crystal; symmetry; theory; energy of mixing from In3AlP4 and In3AlSb4 in the Pmm2 structure [meV/atom]
In3AlSbP3; Pmm2; PBE; 38.02